Calculated properties

Formula; Symmetry; Case; Functional; Remark; Result
SrTl2SnCl6; R3, No. 146; Se incorporated on the Cl sublattice (site 2 of 2), 1 out of 18; SCAN+rVV10; -; "net spin moment of the cell 1 μB; largest spin moment on one atom 0.317 μB"
AuCu2Zn(100) surface; I-4m2, No. 119; 5.6-Å-thick slab; DFT-HSE06; -; theoretical band gap 0.00 eV
Mg4Au2Ag3; P-3m1, No. 164; Hg incorporated on the Ag sublattice (14-fold site), 1 out of 12; MS0; doubtful; density of states within about 0.4 eV of the Fermi level 0.256 states/eV per atom
AlGaS2F2; Pm; -; SCAN; -; theoretical band gap 4.08 eV
AgGaP2S6; C2; -; r²SCAN+D3(BJ); -; hole mass (harmonic mean over directions) 0.850 m_e
AuCu2Sn3; R-3c, No. 167; neutral Sn monovacancy, 24-atom simulation cell, with respect to the elemental phases; r²SCAN+SOC; doubtful: it includes the strain energy of another functional's geometry; formation energy 1.38 eV
Mg2CdZnO4; P-4m2; Ga substituting for Zn, 1 in 8; DFT-HSE06; -; "theoretical widest gap near the Fermi level 2.748 eV; theoretical gap between filled and empty levels 0.000 eV"
Mg2Pb3Se3Te2; Imm2, No. 44; -; DFT-r2SCAN; -; "onset of strong absorption (10 per μm) 1.879 eV; reflectance at 589 nm 46.83 %; refractive index at 589 nm 5.194; extinction coefficient at 589 nm 0.843; refractive index at 193 nm 1.605; extinction coefficient at 193 nm 1.738"
CaFe2SiP; -; (100)-oriented film, ~8 Å thick, outermost Ca replaced by Ba; DFT-HSE06; -; theoretical band gap 0.00 eV
Hf2ZrSnSe8; C2/m; -; r²SCAN+rVV10; -; formation energy -1.23 eV/atom
ordered Hf0.875Ti0.125C; P4/mmm, No. 123; P incorporated on the C sublattice (site 1 of 4), 1 out of 16; DFT-HSE06; -; substitution energy 0.54 eV
MgCd2Se3; P-3m1, No. 164; -; DFT-r2SCAN; -; formation energy -0.91 eV/atom
Mg10LaPd2; P-1, No. 2; neutral Mg antisite on the Pd site, 26-atom simulation cell; DFT-r2SCAN; -; density of states within about 0.4 eV of the Fermi level 0.485 states/eV per atom
LaY4Al2(11-20) surface; R-3m, No. 166; 8.0-Å-thick slab; HSE12s; -; work function 3.44 eV
Cd3Zn5S5Se3; Cm, No. 8; As incorporated on the Se sublattice (next to 2 Cd and 2 Zn), 1 out of 6; DFT-HSE06; -; substitution energy 2.26 eV
Sc3VO7; C2221, No. 20; Mo incorporated on the vanadium sublattice, 1 out of 4; r²SCAN+rVV10; -; "net spin moment of the cell 1 μB; largest spin moment on one atom 0.443 μB"